Q: What does ωB97M-V//ωB97X-D3(BJ) give for gaseous BaI (name: barium monoiodide) (remark: the ion may have a lower form; the neutral has a lower form)?
A: The energy change of the cation on relaxation from the neutral geometry is 0.08 eV.

Task: estimate the binary-encounter-Bethe (BEB) theory on Hartree-Fock orbitals with an ωB97M-V threshold result for gaseous WH2F (name: fluorodihydridotungsten) (remark: not checked against measurements; Hartree-Fock's electronic state may differ from DFT's).
Answer: rate coefficient for ionization by electron impact (Maxwell–Boltzmann distribution, k_BT_e = 2 eV) 2.2e-16 m³/s, rate coefficient for ionization by electron impact (Maxwell–Boltzmann distribution, k_BT_e = 3 eV) 1.6e-15 m³/s, rate coefficient for ionization by electron impact (Maxwell–Boltzmann distribution, k_BT_e = 5 eV) 1e-14 m³/s and rate coefficient for ionization by electron impact (Maxwell–Boltzmann distribution, k_BT_e = 10 eV) 4.9e-14 m³/s